Simulation summary

formula  space group  functional  remark  result  experimental value
Na₃Mn₂OsO₆  C2/m, #12  r²SCAN+U  the magnetic order is undecided  net magnetization 0.00 μB per atom  -
CuSe2O5  C2/c  DFT (r2SCAN)  -  E_form -0.77 eV/atom  -
LiB₂O₃F  P2₁, #4  DFT-PBE  -  ρ 2.71 g/cm3; decomposition energy (negative if stable) 49 meV atom⁻¹; cohesive energy (E_coh) 6.03 eV/atom  -
FeNi₆Ga  P4/mmm, #123  DFT (r2SCAN)  -  net magnetization 0.80 μB per atom  -
Cu(OH)F  P2₁/c, #14  a study of an altermagnet's splitting in HSE06 (with r²SCAN's k-mesh correction)  from a coarse k-mesh  average altermagnetic splitting ⟨ΔE⟩ from HSE06 0.069 eV  -
CsLi₂FeF₆  R-3m, #166  r²SCAN+U  -  ρ 3.65 g/cm3; decomposition energy (negative if stable) 55 meV atom⁻¹  -
Sr₂TlBi₅  I4/mmm, #139  DFT (r2SCAN)  -  ρ 9.17 g/cm3; cohesive energy (E_coh) 2.62 eV/atom; electronic density of states at the Fermi level N(EF) 0.52 per eV per atom  -
Ta4NbSi2B  Ima2  DFT-PBE  -  ρ 12.15 g/cm3; decomposition energy (negative if stable) 16 meV atom⁻¹; cohesive energy (E_coh) 7.51 eV/atom; electronic density of states at the Fermi level N(EF) 0.19 per eV per atom  -
SiBr₂F₂  Fmm2, #42  hybrid DFT (HSE06)  -  net magnetization 0.00 μB per atom  -
Cr3AlB4  Pmmm  DFT-PBE  -  ρ 5.39 g/cm3; decomposition energy (negative if stable) 3 meV atom⁻¹; cohesive energy (E_coh) 5.55 eV/atom; electronic density of states at the Fermi level N(EF) 0.52 per eV per atom  -
nepheline (NaAlSiO4)  P63  DD-r²SCANH  -  DD-r²SCANH direct–fundamental gap difference Eg,dir − Eg 0.03 eV  -
ScZrCoCu  F-43m, #216  DFT-PBE  -  atomic volume 16.5 A^3/atom  -
Cs₂AgBiCl₆ double perovskite  Fm-3m, #225  hybrid DFT (HSE06)  -  calculated band gap 2.92 eV  band gap = 2.8 eV (indirect)
VCo5Pt2  Pmmn  DFT (r2SCAN)  -  atomic volume 12.2 A^3/atom  -
TaBrCl₄  Pmmn, #59  r²SCAN+rVV10  -  ρ 3.52 g/cm3; decomposition energy (negative if stable) 58 meV atom⁻¹; cohesive energy (E_coh) 3.99 eV/atom  -
La₂TeI₂  P-3m1, #164  DFT-PBE  -  E_form -1.52 eV/atom  -